First-principles data

Crystal, Case, Functional, Remark, Result
As on Ga's site near the interface of Al2O3 on As-terminated In0.5Ga0.5As(001), "2.2 Å into the In0.5Ga0.5As from interface 2, the lower As-terminated (001) face of In0.5Ga0.5As against Al2O3, at a site bonded to 4 As", HISS, one site in one model; the same calculation in HSE06 missed its lab check, +1/0 trap level above the In0.5Ga0.5As valence band edge 0.46 eV
"amorphous SiO2 dried to 1.4 free OH per nm², with strained Si atoms exposed", "reaction SiHCl3 → SiHCl2* + Cl* (opening one of the surface's Si-O bonds), supercell area 1.45 nm², p_gas = 10 Pa", transition-state theory on r²SCAN+rVV10, "this method missed its lab check on sticking probabilities; one patch of a glass that a learned potential made; the product can fall back, so it assumes a further step that takes 1 s; the slab has a lower form", "log10 of the site-normalised net rate (s⁻¹) at 150 °C, parallel reactions not considered 1.3; log10 of the site-normalised net rate (s⁻¹) at 250 °C, parallel reactions not considered -0.3; log10 of the site-normalised net rate (s⁻¹) at 350 °C, parallel reactions not considered -2.3; log10 of the site-normalised net rate (s⁻¹) at 450 °C, parallel reactions not considered -3.8"
"P42/nmc-phase Hf0.5Zr0.5O2 whose cation sites are 12.5% Sm and whose O sites are 3.12% vacant, the vacancies compensating the dopant", "zero stress, one Hf14Zr14Sm4O62 special quasirandom structure (SQS)", r²SCAN+rVV10, "this method missed its lab check; the polar phase is strongly distorted; the tetragonal cell is distorted, and is tetragonal only on average; nearer to cubic than to tetragonal", energy relative to the polar orthorhombic Pca2_1 phase -27.5 meV per formula unit
HfSiO4 in the amorphous state, "reaction Si-O + H2O → Si-OH + H-O of one molecule with one Si-O bond, one representative site, d(Si–O) = 1.62 Å, ∠Si–O–Si = 140°, attacked Si bound to 4 O, leaving O to 2 Si", transition-state theory on r²SCAN+rVV10, "not checked against measurements; a learned potential made the glass; other bonds change too; the highest of 2 saddles; includes the molecule's move from another atom, where it may react more easily; rough, as the saddle's unstable mode wasn't resolved; no tunnelling or back reaction", "lg A at 25 °C (prefactor A in s⁻¹, incl. ZPVE contribution) 12.5; lg A at 400 °C (prefactor A in s⁻¹, incl. ZPVE contribution) 12.3; lg A at 900 °C (prefactor A in s⁻¹, incl. ZPVE contribution) 12.3"
BH2 adsorbed on Ru(0001) precovered with 2.5 acac per nm², "1.59 nm² cell, acac: acetylacetonate", rev-vdW-DF2, this method missed its lab check on clean surfaces; the clean surface's cell may differ in width, change in adsorption energy relative to the clean surface (positive = weaker binding) 0.35 eV
the gas-phase protolysis Ni(CH2CHCH2)2 + HCl → Ni(CH2CHCH2)Cl + CH3CHCH2, -, r²SCAN-D4//ωB97X-D3(BJ), the same calculation in ωB97M-V missed its lab check on activation energies, H(TS) − H(separated reactants) at 298 K on the singlet (S = 0) surface 9.9 kJ mol⁻¹
interstitial O in amorphous In-Ga-Zn oxide (In:Ga:Zn = 4:1:1), "at a site where it rests at charge 0 as a peroxide ion, with O bonded to In at 2.32 Å, In at 2.35 Å, Zn at 2.49 Å, and O bonded to In at 2.24 Å, In at 2.27 Å, In at 2.62 Å", HSE06 (relaxed in HSE06), "a learned potential made the glass; not checked against measurements, and a related check on crystals missed; one site in one model; includes a lasting rearrangement of the glass", E_CBM - E(-1/0) 0.15 eV; E_CBM - E(-2/-1) 1.09 eV; E(-2/0) - E_VBM 1.73 eV; E(-1/0) - E_VBM 2.20 eV; E(-2/-1) - E_VBM 1.26 eV
H–Ge(100)(2×1) with one Ge–H bond per dimer atom, "band of the Ge-H stretch of GeH bonded to three Ge (one mode per cell) at the reacting site before the step Ge-H* + SiMe3(NMe2) → Ge-NMe2* + SiHMe3, slab model with a cell area of 1.3 nm²", rev-vdW-DF2, -, harmonic vibrational frequency 1965 cm-1
5-layer stack of WS2 in AbA BcB CbC BaB AcA stacking, "stacking listed bottom to top, anions in uppercase", rev-vdW-DF2 with spin-orbit coupling, not checked against measurements, site-averaged electrostatic potential difference φ_2 − φ_1 (layers indexed bottom to top) -51.9 mV; site-averaged electrostatic potential difference φ_3 − φ_2 (layers indexed bottom to top) -0.7 mV; site-averaged electrostatic potential difference φ_4 − φ_3 (layers indexed bottom to top) -60.1 mV; site-averaged electrostatic potential difference φ_5 − φ_4 (layers indexed bottom to top) -68.5 mV
LaF3(0001), "reaction La* + 3 F* + CH4(g) → La vacancy + LaF2(CH3)(g) + HF(g) at a top La atom (originally bonded to 9 F), 1.33 nm² cell", rev-vdW-DF2//r²SCAN+rVV10, r2SCAN+rVV10 missed its lab check on which materials etch, energy change of the overall reaction per etched atom 8.14 eV
MnP-type PdSi(010) + 1 adsorbed H atom per cell, A = 137 Å² per surface cell, LAK + Boltzmann transport, the same calculation in r2SCAN missed its lab check on pure metals, "1 - p (0 for a specular surface) 0.665; excess resistivity × film thickness per surface, thick-film limit, mean over current directions 15.06 μΩ cm nm; thickness-normalized surface resistivity contribution, Δρ·t per surface, thick film, [100] current direction 12.28 μΩ cm nm; thickness-normalized surface resistivity contribution, Δρ·t per surface, thick film, [001] current direction 17.83 μΩ cm nm; cross section for diffuse scattering per defect 24.4 Å²; defect contribution to resistivity times film thickness, relative to the clean surface and normalized to 1 defect/nm² 5.52 μΩ cm nm"
the reaction CH3NH2* → CH3NH* + H* on Si-terminated C49-TiSi2(021) (axes a < c < b), -, rev-vdW-DF2, this method missed its lab check, "activation barrier relative to the adsorbed reactant 0.58 eV; apparent activation barrier, referenced to the gas-phase reactant -0.43 eV"
amorphous 2:1:2 indium-gallium-zinc oxide, "Zn atom (neighbours O at 1.84, 1.87 and 2.16 Å; nearest metal Zn at 2.81 Å; 2.08 Å from the defect) at an O vacancy (charge +1; the missing O was bonded to 1 In and 3 Zn; nearest metals Zn at 1.5 Å, Zn at 2.1 Å, In at 2.5 Å, Zn at 3.5 Å and Ga at 3.6 Å)", r²SCAN, a learned potential made the glass; it may ionize in a larger cell; this form is never the stable one in HSE06, s-like net spin within the atom's PAW radius 0.015 electrons; on-site p spin magnetisation within the PAW radius 0.027 electrons; spin-up minus spin-down d occupation in the atom's PAW sphere 0.017 electrons
transition state of the gas-phase oxidative addition Ru(C2H5)Cp(CO) + SiH2Cl2 → RuH(SiHCl2)(C2H5)Cp(CO), S = 0 pathway, ωB97X-D3(BJ), -, magnitude of the imaginary vibrational frequency 188 cm-1; sum of Hirshfeld charges on the atoms of the first reactant 0.04 e
rocksalt MgO/CaO (110) superlattice, "3 and 1 cation planes in turn, stress-free, space group Pmmm, pseudocubic axes a ≤ b", PBEsol on r²SCAN+rVV10 geometries, this method missed its lab check, ε_∞ along a 3.44; b-axis optical permittivity 3.44; ε^∞_cc 3.50
bare tungsten(110), "MoOF4 adsorbed on a full inhibitor layer of acetylacetone (enol) (bound by Hacac → C5H7O2* + ½ H2; 2.7 per nm²), less one molecule per cell,, supercell area 1.48 nm², p_gas = 10 Pa", transition-state theory on r²SCAN+rVV10, not checked against measurements; with estimated vibrations, "log10 θ_eq of the intact molecule at 400 °C, neglecting reactions 0.0"